Calculated properties

Q: What does r2SCAN+rVV10 give for an unsupported (-111) nanosheet comprising 3 cationic layers of m-HfO2 (P21/c) (no adsorbates) (remark: not checked against measurements)?
A: The surface energy (mean of both faces) is 1.50 J/m², the energy relative to the bulk monoclinic (P21/c) phase is 680.7 meV per cation and the magnitude of the difference between its faces' vacuum levels is 0.00 eV.

Q: What does r2SCAN+rVV10 give for a free-standing ZrO2 slab (parent phase: polar orthorhombic Pca21, orientation: (110), cation layers: 8) (polar axis along c, 1 HCl adsorbed on each surface per 37 Å² cell) (remark: not checked against measurements)?
A: The surface energy (mean of both faces, relative to the crystal and free HCl at 0 K) is 0.70 J/m², the energy relative to the bulk monoclinic (P21/c) phase and free HCl at 0 K is 238.8 meV per cation, the energy of the crystal that it was cut from relative to the bulk monoclinic (P21/c) phase is 34.8 meV per cation and the energy change from the bare film (per HCl taken up, negative if favorable) is -2.741 eV.

Task: estimate the one-shot HSE06 on r2SCAN+rVV10 orbitals and geometries result for a free-standing (-111) film of 5 cation layers cut from monoclinic (P21/c) Hf0.5Zr0.5O2 (Hf and Zr in alternate planes, with 1 × (O replaced by 2 Cl) on each face per 44 Å² cell) (remark: not checked against measurements).
Answer: surface energy (mean of both faces, relative to the crystal and free HCl and H2O at 0 K) 0.41 J/m², energy relative to the bulk monoclinic (P21/c) phase and free HCl and H2O at 0 K 113.7 meV per cation, energy change from the bare film (per O replaced by 2 Cl, taking up HCl and giving off H2O, negative if favorable) -1.833 eV and change in ionisation energy from the bare film (from the bulk band edge, mean of both faces) 0.84 eV